## Ca3CuAl4 (space group Pmmn)
r²SCAN results
bare conduction-electron plasma energy E_p: 3.10 eV
lowest principal unscreened plasma frequency: 0.98 eV
lowest volume plasmon energy E_p: 12.00 eV
−ε_1/ε_2 at 633 nm: 0.21
solar absorptance α_s (opaque): 42 %
visible light transmittance of a 10 nm film: 27 %